First-principles data

Compound  Space group  System  Method  Remark  Result
BN  F-43m  Ca atom occupying a B lattice site, using elemental reference phases for the atomic chemical potentials  HSE06  not converged with the cell's size; not checked against measurements  formation energy with Fermi level in mid gap 10.27 eV; most stable charge with Fermi level in mid gap -1 e; formation energy with Fermi level at valence band top (charge 0) 11.73 eV; formation energy with Fermi level at valence band top (charge -1) 13.17 eV
gallium zinc oxide (amorphous, 1 Ga per 5 Zn)  -  Ga atom (neighbours O at 1.82, 1.84, 1.86 and 1.87 Å; nearest metal Zn at 2.87 Å), non-defective cell, melt-quench realization 7  LAK ΔSCF on r2SCAN geometries  not checked against measurements; a learned potential made the glass  core-level Ga 2p binding-energy shift (relative to its element's mean in the defect-free film) 0.16 eV
amorphous indium gallium zinc oxide with an atomic ratio of In:Ga:Zn = 4:1:1  -  O atom (bonded to 3 In and 1 Zn at 1.98 to 2.37 Å), non-defective cell, melt-quench realization 5  r2SCAN with semicore states  such values missed their lab check; a learned potential made the glass  quadrupole coupling C_Q of ¹⁷O 1.41 MHz
monoclinic HfO2  P21/c  Ti atom occupying a Hf lattice site neighboring the N interstitial, net magnetization 1 μB (q = 0), 0 μB (q = -1)  DD-r2SCAN + one-dimensional multiphonon theory with HSE06 coupling  one charge is never the lowest (negative U); the host also self-traps holes; from an extrapolated curve; other routes probably dominate; depends on where the coupling is taken; such values missed their lab check badly, and real capture can be far faster  direct multiphonon capture cross-section at 300 K (hole capture at charge -1) 1.2e-21 cm²
ZnInGaO4  R3m  As on O's site, ordered model, (1 Ga + 3 Zn)-coordinated O site, charge -1, no free-carrier scattering, 1e20 defects/cm³, averaged over directions  r2SCAN + T-matrix and Boltzmann transport  this method missed its lab check on dopants that give free carriers; the defect's scattering is probably a little low; the change in the bonds probably reaches beyond the atoms calculated; the real, disordered material conducts heat much less well; probably a little high, from the phonon mesh  reduction of the lattice thermal conductivity at 300 K 29 %; added thermal resistivity at 300 K 17 m K/kW
amorphous In-Ga-Zn oxide (In:Ga:Zn = 1:4:1)  -  O atom (bonded to 1 In, 2 Ga and 1 Zn; 3.21 Å from the defect) at interstitial H (charge -1; as a hydroxyl; nearest metals Zn at 2.4 Å, Ga at 2.5 Å, In at 2.6 Å, Zn at 2.7 Å and Zn at 2.7 Å)  HSE06 on r2SCAN geometries  such values missed their lab check; a learned potential made the glass; it may ionize in a larger cell; metals trap two of the electrons, and in HSE06 such forms are almost never as stable as charge +1  quadrupole coupling C_Q of ¹⁷O 4.10 MHz
low-cristobalite SiO2(101) carrying 2.4 TMS-capped sites (OSiMe3) and 2.4 OH per nm²  -  reaction O-H* + WF6 → O-WF5* + HF (first ligand exchange), simulation cell of area 1.63 nm²  HSE06-D3(BJ)//r2SCAN+rVV10  -  lowest unoccupied level of the slab (after the step, with any gaseous product gone, relative to vacuum) -4.44 eV
GaAs  -  C atom occupying an As lattice site neighboring Ga on the As site, charge +1, Cs symmetry, local vibrational mode: the 2nd highest of 3  r2SCAN  the structure may be metastable in r2SCAN; the ground state's spin is unsure  harmonic wavenumber 568 cm-1; harmonic wavenumber (64-site cell, one k-point) 574 cm-1; harmonic wavenumber (¹³C in place of ¹²C at the defect's C) 547 cm-1
ZrI4* + AlCl3* → AlCl3I* + ZrI3* over Al-terminated ZrAl3(110) in the D0_23 structure  -  -  harmonic transition-state theory on RPBE//rev-vdW-DF2  -  log10 of the forward rate constant in s⁻¹ (200 °C, per site at unit coverages) -10.3; log10 of the forward rate constant in s⁻¹ (300 °C, per site at unit coverages) -6.3; log10 of the forward rate constant in s⁻¹ (400 °C, per site at unit coverages) -3.6; log10 of the backward rate constant in s⁻¹ (300 °C, per site at unit coverages) 0.7
product complex of the gas-phase protolysis Ti(N(CH3)2)2Cl2 + HI → Ti(N(CH3)2)Cl2I + HN(CH3)2  -  spin-zero state  PBE0-D3(BJ)//ωB97X-D3(BJ)  not checked against measurements  enthalpy at 298 K relative to the separated reactants -114.8 kJ/mol
diffusion of P along the coincidence interface between Rh(111) and N-terminated TiN(111)  -  16:13 coincidence cell, rotation angle 13.9°, TiN strained by -0.4% and -0.4%  PBEsol  the same calculation in r2SCAN missed its lab check; an idealized interface  energy of the substitutional P above the most stable state of P there 0.00 eV; energy of the pair of substitutional P and a vacancy on Rh sites above the most stable state of P there 0.46 eV
bare β-Mo2N-type tetragonal W2N(001)  -  ordered monolayer of the thiol C8H18S (R-SH → RS* + ½ H2, R = octyl)  r2SCAN+rVV10 on rev-vdW-DF2 geometries  not checked against measurements; the uncoated surface has a lower, rebuilt form; a small difference, which magnifies errors  reaction energy per added molecule (on going from 3.64 to 5.46 per nm², negative if favourable) -3.1 eV
MgO  -  C atom occupying an O lattice site, net magnetization 0 μB (q = +6), 1 μB (q = +5)  r2SCAN  it has rearranged away from the named sites; one charge is never the lowest (negative U); an unsure charge correction; one charge would lose its carrier to a band; the carrier changes its orbital on the way; from an extrapolated curve; such barriers missed their lab check, and real ones can be far lower  Marcus capture barrier (electron capture at charge +6) 2.36 eV; Marcus capture barrier (hole capture at charge +5) 1.09 eV
(0001) surface of β-Si3N4 bearing 6.0 NH2 and 6.0 NH per square nanometer  -  band of the Si-N stretch of NH2 bonded to Si (mixed with the motion of the slab's own bonds; 5 modes per cell) at the reacting site before the step N-H* + Hf(NMe2)4 → N-Hf(NMe2)3* + HNMe2, simulation cell of 1.5 nm²  PBEsol  not checked against measurements  infrared intensity (per cell, field normal to the surface) 82 km/mol
monoclinic ZrO2  P21/c  Ca on Zr's site next to F on O's site, charge 0, spin 1/2, on the O site with 3 Zr at a mean 2.09 Å, about C1 symmetry, nucleus: O with 1 O at 2.13 Å and 4 Zr at 2.22 to 2.35 Å, 2.13 Å from the atom with the most spin  r2SCAN on HSE06 geometries  this charge is never the stable one  quadrupole coupling eQVzz/h of ¹⁷O -5.68 MHz; net spin on the atom (in its Voronoi cell) 0.360 electrons
4H-SiC  P63mc  Al atom occupying a Si lattice site neighboring the O interstitial, lowest formation energy configuration for each q  HSE06  not checked against measurements  lowest principal value of the elastic dipole (positive if it expands the crystal) (charge -1, Fermi level at the valence band top) 10.5 eV; middle principal value of the elastic dipole (positive if it expands the crystal) (charge -1, Fermi level at the valence band top) 11.8 eV; highest principal value of the elastic dipole (positive if it expands the crystal) (charge -1, Fermi level at the valence band top) 37.5 eV
F⁻-induced cleavage of the Si-C bond of SiF3-CH2Cl in water (cluster model of an as-deposited or plasma-treated low-k film)  -  3 extra explicit H2O, [etchant] = 1 M, associative pathway  ωB97M-V/SMD//B3LYP-D4  this method missed its lab check  gas-phase electronic part of the Gibbs energy barrier at 25 °C 128.4 kJ/mol; continuum solvation part of the Gibbs energy barrier at 25 °C -14.8 kJ/mol; zero-point part of the Gibbs energy barrier at 25 °C -7.2 kJ/mol; thermal enthalpy part of the Gibbs energy barrier at 25 °C -5.4 kJ/mol; entropic (-TΔS) part of the Gibbs energy barrier at 25 °C 13.3 kJ/mol
amorphous Ga-Zn oxide (Ga:Zn = 5:1)  -  O atom (bonded to 4 Ga; 2.78 Å from the defect) at an O vacancy holding one H (charge +1; as H on metal; the missing O was bonded to 3 Ga; nearest metals Ga at 1.7 Å, Ga at 2.3 Å, Ga at 2.5 Å, Ga at 2.9 Å and Ga at 3.3 Å)  HSE06 on r2SCAN geometries  such values missed their lab check; a learned potential made the glass  quadrupole coupling C_Q of ¹⁷O -2.52 MHz
ZrO2 in the monoclinic P21/c phase, Ta substituting on 6.25% of cation sites and N on 3.12% of anion sites  -  fully relaxed Zr30Ta2O62N2 supercell, one special quasi-random structure  r2SCAN+rVV10  not checked against measurements  energy relative to the polar Pca21 phase -40.5 meV per formula unit
otherwise H-terminated Ge(110)  -  reaction PH2* + H* → PH* + H2(g) (elimination from an adsorbed fragment; the group's H leaves with the other site's H) at two bonded surface atoms (Ge-PH2 and Ge-H), surface supercell of 1.36 nm²  HSE06-D3(BJ)//r2SCAN+rVV10  not checked against measurements  activation barrier 2.13 eV; overall barrier (largest rise from any state to a later one, desorption included) 2.13 eV
a parallel bilayer of GaSe sliding from AbbA BccB to AbbA CaaC stacking  -  under a vertical pressure of 4 GPa, sites lettered from the bottom, anions in capitals  optB86b-vdW  not checked against measurements  lattice constant (fixed at the lone layer's) 3.773 Å; change in the electrostatic potential step (vacuum above minus below) 101.8 mV; switchable 2D polarization (half the magnitude of the change in the vertical dipole per area) 0.451 pC/m; 2D elastic constant C11 of one layer 73.6 N/m; 2D elastic constant C12 of one layer 16.7 N/m
cubic Y2O3  -  Sb atom occupying an Y lattice site, 6-fold O-coordinated Y site, mean distance 2.28 Å, total magnetic moment 0 μB for q = 0 and 1 μB for q = -1, metastable configuration for q = 0  HSE06  one charge is never the lowest (negative U); such energies were too low in their lab check  vertical photoionization energy (electron release from charge -1) 2.96 eV
otherwise H-passivated Ge(001)-2×1 surface  -  reaction F* + H* → HF(g) (recombinative desorption) at neighbouring atoms of two dimers in one row (Ge-F and Sn-H), surface supercell of 2.56 nm²  transition-state theory on HSE06-D3(BJ)//r2SCAN+rVV10 with a ωB97M-V cluster correction  r2SCAN+rVV10 missed its lab check on barriers  log10 of the rate constant of crossing the barrier in s⁻¹ (300 °C) -2.8; log10 of the rate constant of crossing the barrier in s⁻¹ (400 °C) -0.4; log10 of the rate constant of crossing the barrier in s⁻¹ (500 °C) 1.3
bare Ir(111) slab  -  O atom (in C5O5W; bonded to C; O-C 1.17 Å; one of 2 alike) of the adsorbed product of the step W(CO)6 → W(CO)5* + CO*, adsorbed at an areal density of 0.98/nm²  r2SCAN+rVV10  the product may have lower forms  height above the adsorbate-free surface's top heavy atom 2.9 Å
amorphous In-Ga-Zn oxide (In:Ga:Zn = 1:3:6)  -  O atom (neighbours Ga at 1.80 Å (which has 4 O), Zn at 1.89 Å (4 O), Zn at 1.95 Å (4 O)), defect-free, quenched sample 8, 1 eV broadening, energy scale calibrated to ZnO's measured peak  r2SCAN with a full core hole  not checked against measurements; a learned potential made the glass  peak cross-section of the O K-edge absorption (1st of 5 peaks) 1.04 Mb; peak cross-section of the O K-edge absorption (2nd of 5 peaks) 0.93 Mb; peak cross-section of the O K-edge absorption (3rd of 5 peaks) 0.57 Mb; peak cross-section of the O K-edge absorption (4th of 5 peaks) 0.43 Mb; peak cross-section of the O K-edge absorption (5th of 5 peaks) 0.43 Mb
gaseous HfCl4(AsH3)  -  name: (arsine)tetrachlorohafnium  G0W0@ωB97X-D3(BJ)//ωB97X-D3(BJ)  not checked against measurements  binding energy of occupied level 7 (counted from the highest, with levels of like energy grouped) 13.2 eV; binding energy of occupied level 8 (counted from the highest, with levels of like energy grouped) 14.1 eV; binding energy of occupied level 9 (counted from the highest, with levels of like energy grouped) 14.5 eV; binding energy of occupied level 10 (counted from the highest, with levels of like energy grouped) 22.0 eV; binding energy of occupied level 11 (counted from the highest, with levels of like energy grouped) 24.4 eV; binding energy of occupied level 12 (counted from the highest, with levels of like energy grouped) 24.8 eV
Si-Si bond breaking in SiHF-Si by F⁻/NH4⁺ in water, edge site, ten-atom Si cage with H termination, (100)-face cluster model  -  1 M pre-complexed etchant, +3 explicit H2O, associative route  ωB97M-V/SMD//B3LYP-D4  this method missed its lab check; the change with temperature is unreliable; B3LYP-D4 and ωB97M-V disagree, so the saddle may be misplaced  Gibbs energy barrier at 80 °C (largest rise from the reactants or any minimum reached first) 64.5 kJ/mol; log10 of the Eyring rate per bond in s⁻¹ (80 °C, 1 mol/L of preassociated etchant) 3.3
amorphous indium gallium zinc oxide with an atomic ratio of In:Ga:Zn = 2:3:1  -  O atom (bonded to 4 Ga; 2.27 Å from the defect) at an O vacancy (charge +2; the missing O was bonded to 1 In and 2 Ga; nearest metals Ga at 2.3 Å, Ga at 2.4 Å, In at 2.6 Å, Zn at 2.8 Å and Ga at 3.1 Å)  r2SCAN  such values missed their lab check; a learned potential made the glass; includes a lasting rearrangement of the glass  quadrupole coupling C_Q of ¹⁷O 3.91 MHz; field-gradient asymmetry η 0.56
Ga2O3  R-3c  corundum structure, uniaxial tension along [2-1-10], all other stress components relaxed  PBEsol  the same calculation in r2SCAN missed its lab check; in r2SCAN an instability sets in before the peak  ideal tensile strength (first peak of the true stress) 24.3 GPa
wurtzite GaN with Zn on 37.5% of the cation sites and W on 12.5% of the cation sites  -  stress-free, one quasi-random Ga24Zn18W6N48 cell  r2SCAN+rVV10  -  effective coordination number of Ga 3.7; mean bond length of Ga 1.935 Å; effective coordination number of Zn 3.6; mean bond length of Zn 2.005 Å; effective coordination number of W 3.9; mean bond length of W 1.877 Å
bare W(110) slab  -  adsorbed product of the step Ti(NMe2)3* → Ti(NMe2)2* + NMe2* (earlier: Ti(NMe2)4 dissociates at its bond to NMe2), adsorbed at an areal density of 0.88/nm²  r2SCAN on r2SCAN+rVV10 geometries  the product may have lower forms  work function with the adsorbate 3.29 eV
subsurface interstitial B under the stepped Ru(10-15) surface  -  1.0 B atoms/nm², most stable site up to 2.15 Å deep  rev-vdW-DF2  -  largest displacement of a host atom 1.05 Å; strain energy of the host lattice 1.67 eV